First-principles data

[LAK on r2SCAN geometries] amorphous InGaZnO4 (cooled at 270 K/ps), In atom (bonded to 6 O; 3.53 Å from the defect) at an O vacancy holding two H (charge 0; as two H on metals; the missing O was bonded to 2 In, 1 Ga and 1 Zn; nearest metals Ga at 1.8 Å, In at 2.2 Å, In at 2.3 Å, Zn at 2.3 Å and In at 3.6 Å) (remark: such values missed their lab check, which had only other elements; a learned potential made the glass): C_Q(¹¹⁵In) = -220 MHz